{"compound": "low-density amorphous InGaZnO₄ (5.53 g/cm³)", "system": "interstitial H (charge 0; as H on metal; nearest metals Zn at 1.7 Å, Zn at 1.8 Å, Ga at 2.6 Å, Ga at 3.3 Å and Zn at 3.3 Å)", "method": "r²SCAN", "remark": "not checked against measurements; a learned potential made the glass; this form is never the stable one in HSE06", "standard deviation of the whole ESR pattern from In, Ga and H hyperfine splittings [mT]": 14.0, "standard deviation of the whole ESR pattern from In, Ga and H hyperfine splittings (without the nucleus that adds most) [mT]": 9.0, "participation ratio of the spin (as a share of a cell of about 170 atoms)": 0.034}